Calculations on titanium difluoride (Fm-3m, no. 225) with CHGNet 0.3.0 (machine-learned potential) (remark: without LO-TO splitting) yield a highest zone-center phonon of 223 cm-1.

Calculations on InGaNAs (R3m, no. 160) with GGA-PBEsol (remark: without LO-TO splitting) yield a highest zone-center phonon of 472 cm-1.

Calculations on LiGa (Fd-3m, no. 227) with GGA-PBE (remark: without LO-TO splitting) yield a highest zone-center phonon of 343 cm-1.

Calculations on γ''-NbNi3 (I4/mmm) with PET-OMAD-S (machine-learned potential) (remark: without LO-TO splitting) yield a highest zone-center phonon of 240 cm-1.